DFT results

With r2SCAN, we obtain for LaZrP2 (space group R-3m, #166) a lanthanum 5d occupation number per atom of 2.1, a lanthanum 4f occupation number per atom of 0.2, a lanthanum 4f band centre (filled states only, Fermi level at zero) of -2.04 eV, a zirconium 4d occupation number per atom of 2.8, a phosphorus 3p occupation number per atom of 3.8 and a phosphorus 3p band centre (filled states only, Fermi level at zero) of -3.12 eV.